According to revPBE, LaLuSi2O7 in #5 has an electron effective mass of 0.57 m_e.

According to DFT-PBE, FeGe2 in #69 has a density of states within about 0.4 eV of the Fermi energy of 0.457 states/eV per atom and a largest on-site spin moment of 1.303 Bohr magnetons. When FeGe2 (I4/mcm) is measured, the ordered moment is 1 μB (for Fe, 4.2 K, approximate).

According to DFT-PBEsol, fcc Co (-0.5% strain applied along the [110] axis) has a magnetization M of 1.61 μB per atom. Experimentally, unstrained Co (fcc, Fm-3m) has a saturation moment per atom of 1.7 μB (approximate value).

According to rev-vdW-DF2, Sc2GeTe4 in R3m has a density of states within about 0.2 eV of the Fermi energy of 0.224 states/eV per atom.

At the WC level, AuCrC2O6 in #148 shows a magnetization M of 0.30 μB per atom.

At the hybrid DFT (HSE06) level, SnGeSi8 in R3m (+1.5% biaxial strain in the (0001) plane, other dimensions held) (remark: doubtful: the step to a band edge, which was taken from another method's bands, may not hold here) shows a theoretical electronic band gap of 0.72 eV.

According to hybrid DFT (HSE06), ordered Cd0.5Hg0.5S0.5Te0.5 in #156 (biaxial ε∥ = +0.8%, (0001) plane) has a theoretical electronic band gap of 0.00 eV.

At the PET-OMat-S (machine-learned potential) level, ordered Mg0.75Zn0.25Te in #221 shows an E_f of -0.64 eV atom⁻¹.

At the DFT-PBE level, ordered Sn0.25Ge0.375Si0.375 in #6 shows an E_f of 0.12 eV atom⁻¹.

According to DFT (r2SCAN), Li2Sn2O5 in Ccc2 (remark: doubtful: it includes the strain energy of another functional's geometry) has an E_f of -1.79 eV atom⁻¹.

At the PBE+D3(BJ) level, AlPS2Te2 in #5 (biaxial ε∥ = +3%, (001) plane) shows a perpendicular strain ε⊥ along the (001) normal of -4.064 %.

At the DFT-PBE level, NbC in P63/mmc shows a density of states within about 0.2 eV of the Fermi energy of 0.480 states/eV per atom.

At the DFT (r2SCAN) level, TiTa2Nb2Ru5 in #123 (under an applied pressure of 7.5 GPa) shows a volume per atom of 15.1 Å³ per atom.

According to DFT-PBEsol, KNa2AgO2 in #107 has a stiffness matrix element C33 of 61.30 GPa, a stiffness matrix element C44 of 0.82 GPa and a VRH Poisson's ratio of 0.414.

At the DFT (LDA) level, CsMnI3 in P63/mmc (remark: doubtful: it includes the strain energy of another functional's geometry) shows an E_f of -1.04 eV atom⁻¹.

According to MACE-MPA-0 (machine-learned potential), cubic perovskite BaRuO3 (under an applied pressure of 4 GPa) has a Hill-averaged shear modulus GH of 66.86 GPa, a modulus of elasticity (Hill average) of 178.6 GPa, a stiffness matrix element C11 of 250.7 GPa, a stiffness matrix element C12 of 145.9 GPa, a stiffness matrix element C44 of 78.72 GPa and a VRH Poisson's ratio of 0.335.